Simulation summary

Task: estimate the HSE result for CaN$_{2}$Sn in I-42d.
Answer: mass per unit volume 4.897 g/cc, mean nearest-neighbor separation 2.148 Å, unit cell dimension a 5.596 Å, unit-cell edge length c 8.093 Å and average nearest-neighbor distance at the 4-coordinate Ca site 2.400 Å

Task: estimate the r²SCAN result for As$_{3}$BIn$_{4}$P$_{2}$ in R3m.
Answer: mass per unit volume 5.120 g/cc, mean nearest-neighbor separation 2.433 Å, unit cell dimension a 4.098 Å, unit-cell edge length c 50.63 Å and average nearest-neighbor distance at the 4-coordinate B site 2.347 Å

Task: estimate the HSE result for ordered In$_{0.75}$Ga$_{0.25}$As$_{0.25}$P$_{0.75}$ in Pm.
Answer: mass per unit volume 4.846 g/cc, mean nearest-neighbor separation 2.478 Å, unit cell dimension a 5.849 Å, unit-cell edge length b 4.121 Å, unit-cell edge length c 8.273 Å and lattice parameter β (conventional cell) 90.07 degrees

Task: estimate the r²SCAN result for Ba$_{2}$Li$_{2}$S$_{2}$Se$_{3}$Zr in C2/m.
Answer: mass per unit volume 4.453 g/cc, mean nearest-neighbor separation 2.645 Å, unit cell dimension a 14.02 Å, unit-cell edge length b 4.105 Å, unit-cell edge length c 10.09 Å and lattice parameter β (conventional cell) 119.0 degrees

Task: estimate the GGA-PBEsol result for Ag$_{6}$CuIn$_{4}$Ni in Cm.
Answer: mass per unit volume 9.889 g/cc, mean nearest-neighbor separation 2.771 Å, unit cell dimension a 6.277 Å, unit-cell edge length b 9.186 Å, unit-cell edge length c 7.327 Å and lattice parameter β (conventional cell) 102.4 degrees

Task: estimate the r²SCAN result for ordered PbSi$_{0.25}$Ge$_{0.75}$ in Pmm2.
Answer: mass per unit volume 7.370 g/cc, mean nearest-neighbor separation 2.694 Å, unit cell dimension a 3.818 Å, unit-cell edge length b 3.973 Å and average nearest-neighbor distance at the 4-coordinate Pb site 3.140 Å

Q: What does r²SCAN give for Au$_{2}$BeSiTe$_{4}$ in I-4?
A: The mass per unit volume is 7.117 g/cc, the mean nearest-neighbor separation is 2.538 Å, the unit cell dimension a is 6.135 Å, the unit-cell edge length c is 11.67 Å and the average nearest-neighbor distance at the 4-coordinate Au site is 2.729 Å.

Q: What does r²SCAN give for CuPd$_{5}$V$_{2}$ in I4/mmm?
A: The mass per unit volume is 10.31 g/cc, the mean nearest-neighbor separation is 2.638 Å, the unit cell dimension a is 3.823 Å, the unit-cell edge length c is 15.37 Å, the average distance d$_{avg}$ from Cu to the 12 nearest atoms is 2.750 Å and the average distance d$_{avg}$ from Pd to the 12 nearest atoms is 2.717 Å.

Q: What does r²SCAN give for AlCu$_{3}$ in Pmmm?
A: The mass per unit volume is 7.439 g/cc, the mean nearest-neighbor separation is 2.525 Å, the unit cell dimension a is 2.760 Å, the unit-cell edge length b is 3.310 Å, the unit-cell edge length c is 5.319 Å and the average nearest-neighbor distance at the 12-coordinate Al site is 2.600 Å.

Task: estimate the r²SCAN result for Cu$_{2}$MgSc$_{3}$ in P4/mmm.
Answer: mass per unit volume 4.131 g/cc, mean nearest-neighbor separation 2.849 Å, unit cell dimension a 3.231 Å, unit-cell edge length c 11.02 Å and average nearest-neighbor distance at the 8-coordinate Cu site 2.794 Å

Q: What does r²SCAN give for Al$_{7}$AsSb$_{6}$ in R3m?
A: The mass per unit volume is 4.138 g/cc, the mean nearest-neighbor separation is 2.625 Å, the unit cell dimension a is 4.319 Å, the unit-cell edge length c is 74.09 Å and the average nearest-neighbor distance at the 4-coordinate Al site is 2.646 Å.

Task: estimate the r²SCAN result for Cu2TlAlS3Se in P1.
Answer: mass per unit volume 5.269 g/cc, mean nearest-neighbor separation 2.335 Å, unit cell dimension a 5.519 Å, unit-cell edge length b 5.521 Å, unit-cell edge length c 6.742 Å and average nearest-neighbor distance at the 4-coordinate Tl site 2.599 Å

Q: What does r²SCAN give for Ag2Al2SeS3 in C2?
A: The mass per unit volume is 4.206 g/cc, the mean nearest-neighbor separation is 2.348 Å, the unit cell dimension a is 11.92 Å, the unit-cell edge length b is 5.741 Å, the unit-cell edge length c is 5.841 Å and the lattice parameter β (conventional cell) is 118.5 degrees.

In the lab, AgLaOS (P4/nmm) shows a density of 6.3 g/cm³ (directly measured, not from X-ray cell, measured density).
Task: estimate the HSE result for AgLaOS in Cmme.
Answer: mass per unit volume 6.189 g/cc, mean nearest-neighbor separation 2.398 Å, unit cell dimension a 5.787 Å, unit-cell edge length b 5.782 Å, unit-cell edge length c 9.456 Å and average nearest-neighbor distance at the 2-coordinate Ag site 2.419 Å

Task: estimate the r²SCAN result for CN$_{2}$Zr$_{4}$ in I-4m2.
Answer: mass per unit volume 6.758 g/cc, mean nearest-neighbor separation 2.265 Å, unit cell dimension a 4.614 Å, unit-cell edge length c 9.345 Å and mean distance between the Zr site and its first-shell neighbors 2.304 Å

Q: What does r²SCAN give for HfIrNbTi in F-43m?
A: The mass per unit volume is 12.62 g/cc, the mean nearest-neighbor separation is 2.796 Å, the unit cell dimension a is 6.457 Å and the average nearest-neighbor distance at the 8-coordinate Hf site is 2.796 Å.

Q: What does r2SCAN+D3(BJ) give for Bi2SSeTe in Cm?
A: The mass per unit volume is 7.312 g/cc, the mean nearest-neighbor separation is 2.888 Å, the average distance d$_{avg}$ from Se to the 3 nearest atoms is 2.856 Å and the average distance d$_{avg}$ from S to the 3 nearest atoms is 2.759 Å.

Q: What does r²SCAN give for ZrHfPt in P4/nmm?
A: The mass per unit volume is 13.13 g/cc, the mean nearest-neighbor separation is 2.874 Å, the unit cell dimension a is 3.334 Å, the unit-cell edge length c is 10.57 Å and the average nearest-neighbor distance at the 14-coordinate Hf site is 3.135 Å.

Task: estimate the r²SCAN result for Li2CrO2 in P-3m1 (remark: not the ground state).
Answer: mass per unit volume 2.550 g/cc, mean nearest-neighbor separation 1.798 Å, unit cell dimension a 3.000 Å, unit-cell edge length c 8.177 Å and mean distance between the Li site and its first-shell neighbors 1.747 Å

Task: estimate the r²SCAN result for CaGe$_{2}$NiRh in I-4m2.
Answer: mass per unit volume 6.739 g/cc, mean nearest-neighbor separation 2.555 Å, unit cell dimension a 4.052 Å, unit-cell edge length c 10.41 Å and average nearest-neighbor distance at the 5-coordinate Ge site 2.447 Å

Task: estimate the r²SCAN result for MgCdZnTeSe2 in C2.
Answer: mass per unit volume 4.839 g/cc, mean nearest-neighbor separation 2.574 Å, unit cell dimension a 6.050 Å, unit-cell edge length b 18.26 Å, unit-cell edge length c 6.060 Å and lattice parameter β (conventional cell) 90.08 degrees

Task: estimate the r²SCAN result for CTiZr$_{3}$ in Pm-3m.
Answer: mass per unit volume 5.821 g/cc, mean nearest-neighbor separation 2.472 Å, unit cell dimension a 4.565 Å and average nearest-neighbor distance at the 6-coordinate C site 2.283 Å

As measured, Ta3Si (PTi3 type, P42/n) has a density of 14.11 g/cm³.
Task: estimate the r²SCAN result for Ta3Si in I4/mmm.
Answer: mass per unit volume 14.08 g/cc, mean nearest-neighbor separation 2.752 Å, unit cell dimension a 3.892 Å, unit-cell edge length c 8.887 Å and average nearest-neighbor distance at the 12-coordinate Ta site 2.887 Å

Task: estimate the GGA-PBEsol result for NbAgCo4 in F-43m.
Answer: mass per unit volume 9.923 g/cc, mean nearest-neighbor separation 2.480 Å, unit cell dimension a 6.636 Å and average nearest-neighbor distance at the 16-coordinate Ag site 2.781 Å

Task: estimate the r²SCAN result for Hf$_{2}$N$_{6}$TaV$_{3}$ in R32.
Answer: mass per unit volume 10.81 g/cc, mean nearest-neighbor separation 2.119 Å, unit cell dimension a 5.068 Å, unit-cell edge length c 16.06 Å and average nearest-neighbor distance at the 6-coordinate V site 2.099 Å

Task: estimate the r²SCAN result for C$_{4}$Cr$_{3}$Nb in Pm-3m.
Answer: mass per unit volume 6.327 g/cc, mean nearest-neighbor separation 2.136 Å, unit cell dimension a 4.271 Å, average distance d$_{avg}$ from Nb to the 6 nearest atoms 2.136 Å and average distance d$_{avg}$ from Cr to the 6 nearest atoms 2.136 Å

Q: What does r²SCAN give for AuBaZn$_{3}$ in I4mm?
A: The mass per unit volume is 7.945 g/cc, the mean nearest-neighbor separation is 2.780 Å, the unit cell dimension a is 4.512 Å, the unit-cell edge length c is 10.89 Å and the mean distance between the Zn site and its first-shell neighbors is 2.628 Å.

Q: What does r²SCAN give for Hf$_{4}$RuV in P4/mmm (remark: not the ground state)?
A: The mass per unit volume is 12.52 g/cc, the mean nearest-neighbor separation is 2.842 Å, the unit cell dimension a is 3.291 Å, the unit-cell edge length c is 10.61 Å and the average nearest-neighbor distance at the 14-coordinate Hf site is 3.132 Å.

Q: What does r²SCAN give for ordered Mg$_{0.6}$Cd$_{0.4}$O in I4/mmm?
A: The mass per unit volume is 5.652 g/cc, the mean nearest-neighbor separation is 2.101 Å, the unit cell dimension a is 3.161 Å, the unit-cell edge length c is 22.21 Å and the average nearest-neighbor distance at the 6-coordinate Cd site is 2.305 Å.

Q: What does r²SCAN give for Cs$_{2}$F$_{5}$OTa in I4mm?
A: The mass per unit volume is 4.733 g/cc, the mean nearest-neighbor separation is 2.198 Å, the unit cell dimension a is 6.291 Å, the unit-cell edge length c is 9.891 Å and the mean distance between the Ta site and its first-shell neighbors is 1.777 Å.

Task: estimate the HSE result for ordered Ga$_{0.25}$In$_{0.5}$Al$_{0.25}$N in Cmmm.
Answer: mass per unit volume 7.186 g/cc, mean nearest-neighbor separation 2.081 Å, unit cell dimension a 6.243 Å, unit-cell edge length b 9.112 Å, unit-cell edge length c 3.107 Å and average nearest-neighbor distance at the 6-coordinate Ga site 2.275 Å

Task: estimate the HSE result for InLuO$_{8}$W$_{2}$ in P-3m1.
Answer: mass per unit volume 5.525 g/cc, mean nearest-neighbor separation 1.906 Å, unit cell dimension a 5.971 Å, unit-cell edge length c 7.646 Å and average nearest-neighbor distance at the 6-coordinate Lu site 2.205 Å